Computed values

[r²SCAN+rVV10] K2CuU3S8 [R3m]: net spin magnetisation including spin-orbit coupling = 4.68 μB per formula unit